Calculated properties

| compound | symmetry | case | functional | remark | isotropic part of the sodium-23 hyperfine tensor [MHz] | anisotropic ²³Na hyperfine constant b (A∥ = a + 2b) [MHz] |
|---|---|---|---|---|---|---|
| alpha-quartz SiO<sub>2</sub> | P3<sub>2</sub>21, No. 154 | substitutional Ga on the Si site next to Na in an interstitial position, charge +1, spin 1/2, about C1 symmetry, nucleus: Na with 6 O at 2.18 to 2.58 Å, part of the defect, 3.47 Å from the atom with the most spin | PBEsol on HSE06 geometries | HSE06, which gave the structure, may spread the hole too far; the isotropic part lacks core polarization | -0.13 | 0.30 |